{"formula": "adlayer of N(CH₃)₂ on the Si-terminated (10-12) surface of NbSi₂", "case": "1.53 nm² cell", "xc": "RPBE//rev-vdW-DF2", "remark": "not checked against measurements; the surface itself rearranges; a forced packing, past saturation", "mean energy of formation per adspecies at a surface density of 6.5 nm⁻², relative to CH₄(g), NH₃(g) and H₂(g) [eV]": 3.29, "mean energy of formation per adspecies at a surface density of 7.2 nm⁻², relative to CH₄(g), NH₃(g) and H₂(g) [eV]": 3.76}
{"formula": "reaction IrF6(g) + 3 chd(g) → Ir(s) + 3 C6H6(g) + 6 HF(g)", "case": "chd: 1,3-cyclohexadiene", "xc": "optB88-vdW//rev-vdW-DF2", "remark": "this method missed its lab check, putting depositions too far uphill", "ΔE_elec of reaction [eV]": -6.27, "ΔrG at 200 °C, pi = 1 bar for every gas [eV]": -9.68, "ΔrG at 300 °C, pi = 1 bar for every gas [eV]": -10.34, "ΔrG at 400 °C, pi = 1 bar for every gas [eV]": -11.01}